SnCdS2 [P4/mmm] was studied in DFT-LDA, where its electronic density of states near the Fermi level (within about 0.2 eV) equals 0.191 states/eV per atom and its mean Fermi speed equals 7.043 10⁵ m/s.

Ti2Ta2C3 [C2/m] was studied in HSE06 hybrid DFT, where its electronic density of states near the Fermi level (within about 0.2 eV) equals 0.236 states/eV per atom, its Hill-averaged shear modulus GH equals 155.1 GPa, its VRH Young's modulus equals 383.9 GPa, its ν (Hill average) equals 0.237, its longitudinal wave velocity of the polycrystalline aggregate equals 6.766 km s⁻¹ and its isotropic aggregate VS equals 3.970 km s⁻¹.

MgLaRhGe2 [I-4m2] was studied in DFT-LDA, where its electronic density of states near the Fermi level (within about 0.2 eV) equals 0.427 states/eV per atom.

CuLiPt2 [#47] (using the Pt2CuZn cell parameters) was studied in HISS+SOC, where its electronic density of states near the Fermi level (within about 0.2 eV) equals 0.330 states/eV per atom and its mean Fermi speed equals 7.771 10⁵ m/s.

AlHfNb2 [#123] (using the TaNb2Al cell parameters) was studied in optB88-vdW, where its electronic density of states near the Fermi level (within about 0.2 eV) equals 0.920 states/eV per atom and its mean Fermi speed equals 3.201 10⁵ m/s.

Within r²SCAN-L, C3NbSiW [#156] (+1.6% equibiaxial strain in (10-10)) is found to have an electronic density of states near the Fermi level (within about 0.2 eV) of 0.449 states/eV per atom, an energy difference ΔE with respect to the unstrained lattice of 8.248 meV atom⁻¹ and an average of the two in-plane principal stresses (tension taken as positive) of 6.780 GPa.

Within HSE06 hybrid DFT, AuBa2La [#123] is found to have an electronic density of states near the Fermi level (within about 0.2 eV) of 1.241 states/eV per atom, a mean Fermi speed of 3.240 10⁵ m/s, a Hill-averaged shear modulus GH of 9.57 GPa, a VRH Young's modulus of 24.88 GPa, a c11 of 35.87 GPa and a c12 of 14.28 GPa.

Mo4W5 [#139] (at p = 2.5 GPa) was studied in HSE06 hybrid DFT, where its electronic density of states near the Fermi level (within about 0.2 eV) equals 0.365 states/eV per atom.

Within r²SCAN+SOC, Al6NbV [#123] is found to have an electronic density of states near the Fermi level (within about 0.2 eV) of 0.171 states/eV per atom.

Within DFT (PBEsol), antiperovskite La3InO [Pm-3m] (+1.5% uniaxial strain along [110]) is found to have an electronic density of states near the Fermi level (within about 0.2 eV) of 0.624 states/eV per atom, an energy difference ΔE with respect to the unstrained lattice of 1.759 meV atom⁻¹ and an applied uniaxial stress (σ > 0 for tension) of 1.449 GPa.

Within OFR2, COZr2 [#166] (uniaxial strain ε = -0.5% along [0001]) is found to have an electronic density of states near the Fermi level (within about 0.2 eV) of 0.299 states/eV per atom, a mean Fermi speed of 6.745 10⁵ m/s, an energy difference ΔE with respect to the unstrained lattice of 0.285 meV atom⁻¹ and an applied uniaxial stress (σ > 0 for tension) of -1.222 GPa.

Within r2SCAN meta-GGA, MgCd [P4/mmm] is found to have an electronic density of states near the Fermi level (within about 0.2 eV) of 0.314 states/eV per atom, a direction-averaged Drude plasma frequency of 8.776 eV, a free-carrier plasma energy in the ab plane of 8.473 eV, a free-carrier plasma energy in the c direction of 9.353 eV, a direction-averaged ρλ of 9.193 10⁻¹⁶ Ω m² and a ρ0λ within the basal plane of 9.824 10⁻¹⁶ Ω m².